Computed values

Crystal & Space group & System & Method & Remark & Result \\
\hline
amorphous InGaZnO$_4$ & - & H atom (neighbours In at 1.80 Å (which has 4 O), Zn at 1.93 Å (4 O); nearest O at 2.69 and 2.73 Å) at an O vacancy holding one H (charge -1; as H on metal; the missing O was bonded to 2 In and 2 Zn; nearest metals In at 2.0 Å, Zn at 2.0 Å, In at 2.5 Å, Zn at 2.8 Å and Ga at 3.6 Å) & LAK on r²SCAN geometries & such values missed their lab check, which had only other elements; a learned potential made the glass; it may ionize in a larger cell; metals trap two of the electrons, and in HSE06 such forms are almost never as stable as charge +1 & ²H quadrupole coupling constant C_Q 0.050 MHz; quadrupole asymmetry parameter η 0.37 \\
10-cation-layer free-standing (11$\bar{2}$0) slab of hexagonal wurtzite GaN (P63mc) & - & H$_2$O uptake: 1 per 29 Å² per face & r²SCAN+rVV10 & not checked against measurements; sensitive to the arrangement of H; the k-mesh can miss a band edge & VBM depth below the mean vacuum level of the two faces 6.95 eV; E$_{ea}$ averaged over the two sides 4.65 eV; computed energy gap (counting any surface states) 2.30 eV \\
gas-phase reaction AlMe3(OH2) → AlMe3 + H2O & - & - & ωB97M(2)//PBE0-D3(BJ) & this method missed its lab check & ΔH$_{diss}$(298 K) of the bond 63.9 kJ mol⁻¹ \\
Al(C$_2$H$_5$)$_3$Cl(a) → Al(C$_2$H$_5$)$_2$Cl(a) + C$_2$H$_5$(a) at the Al-terminated Al$_3$Ti(110) surface & - & - & r²SCAN+rVV10//rev-vdW-DF2 & this method puts whole depositions too far uphill & energy change of the surface reaction, each species adsorbed on its own -0.32 eV \\
wurtzite CdSe & No. 186 & $\mathrm{C_{Cd}}$ defect & r²SCAN+rVV10 & this charge state isn't settled & Bader charge on C for defect charge state q = +2 -0.39 e; Bader charge on C for defect charge state q = 0 -0.15 e \\
N$_2$H$_4$(ads) → NH$_2$NH(ads) + H(ads) on Ir(111) at a NH precoverage of 3.9 nm⁻² & - & periodic surface cell of 1.03 square nanometres & rev-vdW-DF2 & the layer has a lower arrangement that the search missed; the search may have missed a lower arrangement of the layer & N-H bond length in the transition state (breaking bond) 1.44 Å; TS imaginary mode frequency with a frozen slab (absolute value) 1143 cm⁻¹; net Bader charge on the adsorbate in the activated complex 0.01 e; zero-point energy correction to the forward activation energy -0.20 eV \\
an interstitial O2 molecule in amorphous In-Ga-Zn oxide (In:Ga:Zn = 2:1:1) & - & at a site beside a void where it rests at charge 0 as a triplet O2 molecule, with O bonded to no metal, and O bonded to Zn at 2.38 Å, In at 2.63 Å & HSE06 hybrid DFT & a learned potential made the glass; not checked against measurements, and a related check on crystals missed; one site in one model & effective two-electron correlation energy (U_eff) -0.25 eV \\
interstitial H at the θ-CuAl$_2$ (101)[010] symmetric tilt grain boundary & - & number of solute atoms per unit GB area = 1.08 nm⁻² & r²SCAN + Landauer transport & this method missed its lab check on pure metals' clean boundaries; a lower structure of the clean boundary exists & increase in resistance-area product over the clean boundary 0.055 fΩ m²; RA 0.724 fΩ m²; electron reflection coefficient R (mean) 41.4 %; conductance per area from the Landauer formula 0.5719 ×10¹⁵ S/m² \\